Calculated properties

Calculations on Sn3GeS2Se6 in P-3m1 (-0.8% biaxial strain in the (0001) plane) with PBE+D3(BJ) yield a strain-induced change in total energy of 1.267 meV atom⁻¹ and an average in-plane stress (tensile positive) of -1.042 GPa.